crystal	system	theory	remark	solution energy (taking up NH3 and giving off H2O) [eV per N]	change on doping in the vacuum-level step (face near the dopants minus far face) [eV]
a free-standing (110) film of 6 cation layers cut from rutile (P42/mnm) TiO2	2×1 cell, bare, doped with 2 N for O and 1 O vacancy per 38 Å² cell, dopants in the outermost cation layer	PBEsol on r²SCAN+rVV10 geometries	not checked against measurements	2.237	-0.72
a free-standing (-111) film of 6 cation layers cut from monoclinic (P21/c) ZrO2	bare, doped with 2 N for O and 1 O vacancy per 44 Å² cell, dopants in the second cation layer	LDA on r²SCAN+rVV10 geometries	not checked against measurements; includes a move of the O vacancy to the surface	2.591	-0.42